First-principles data

* ordered TiTa2.5Nb0.5 (I4/mmm, tetragonal), neutral Ta antisite on the Ti site (Ta_Ti), 32-atom host supercell, chemical potentials taken from the elemental phases: hybrid DFT (HSE06) (remark: doubtful: it includes the strain energy of another functional's geometry) energy of formation -0.33 eV
* AlGaMo4W2 (Pmmm, orthorhombic): LAK (remark: doubtful: it includes the strain energy of another functional's geometry) mixing energy relative to WMo2Al and WMo2Ga in the P42/mmc structure -0.944 meV/atom
* Mg2O7Zn5 (C2/m, monoclinic), substitutional Ag on the Zn site (Ag_Zn) (site 1 of 3), site fraction 1/15: r2SCAN+D3(BJ) calculated largest spacing between adjacent energy levels near the Fermi level 1.133 eV, calculated energy separation between the highest filled and lowest empty states 0.477 eV
* 2H-MoTe2 (P6_3/mmc, hexagonal), substitutional Mn on the Mo site (Mn_Mo), site fraction 1/8: rVV10 calculated energy separation between the highest filled and lowest empty states 0.000 eV
* Au2Ni3Sn2(0001) surface (R-3m, rhombohedral), d_slab = 13.5 Å: DFT (PBEsol) surface energy per unit area 1.30 J/m2
* Co4NiCu (P3m1): HISS (remark: doubtful: the run may have ended in a false, metastable or unconverged electronic or spin state) net spin magnetization integrated over the cell 52.01 Bohr magnetons, maximum site-projected spin moment 2.139 Bohr magnetons
* Al3RuTa2(10-10) surface (P6_3/mmc, hexagonal), d_slab = 8.8 Å: hybrid DFT (HSE06) D(E) averaged from about 0.2 eV below to about 0.2 eV above EF 0.463 states/eV per atom
* MoO4Sn (I4_1md, tetragonal): DFT (PBEsol) (remark: not the ground state) V/N 11.7 Å³/atom
* CeNiSb2 (P4/nmm, tetragonal), neutral missing Ce atom (v_Ce), 32-atom host supercell, chemical potentials taken from the elemental phases: PET-OMat-S (machine-learned potential) energy of formation 3.72 eV
* YZn9Zr2 (R-3m, rhombohedral): MACE-MPA-0 (machine-learned potential) single-crystal elastic constant C44 50.67 GPa, Poisson's ratio νH in the Hill approximation 0.258, polycrystalline P-wave velocity 4.524 km s⁻¹, polycrystalline transverse sound velocity 2.583 km s⁻¹, Debye characteristic temperature from elastic data 332.8 K
* Br6NaRbTe(11-20) surface (P312, trigonal), d_slab = 3.7 Å: DFT (r2SCAN) WF 6.16 eV
* Al3P2Sb (P3m1, trigonal), substitutional Si on the P site (Si_P) (site 1 of 2), site fraction 1/18: DFT (PBEsol) calculated largest spacing between adjacent energy levels near the Fermi level 0.219 eV, calculated energy separation between the highest filled and lowest empty states 0.000 eV